First-principles data

At the ωB97X-D3(BJ) level, gaseous Ni(CO)3(py)⁻ (doublet, anion of: tricarbonyl(pyridine)nickel) shows a q_Hirshfeld(Ni) of -0.06 e, a minimum Hirshfeld charge on a single CO ligand of -0.11 e, a maximum Hirshfeld partial charge among the CO ligands of -0.10 e, a Hirshfeld charge on the pyridine ligand of -0.63 e, a Hirshfeld spin on Ni of 0.03 and a minimum stockholder (Hirshfeld) spin population summed over C and O of one carbonyl ligand of -0.01.

At the LC-ωPBE-D3(BJ)/SMD//B3LYP-D4 level, HF-induced Si–C bond rupture in Si(CH2SiH3)(OH)2-CH2SiH3 (a molecular model of SiC or SiCO) in aqueous media (3 further explicit waters, etchant at 1 mol/L, dissociative path) (remark: this method missed its lab check) shows a Gibbs free energy of activation ΔG‡ at 25 °C for the greatest climb from the reactants or any previously reached minimum of 147.6 kJ mol⁻¹ and a log10 of the per-bond transition state theory rate in s⁻¹ at 25 °C in 1 M etchant of -13.1.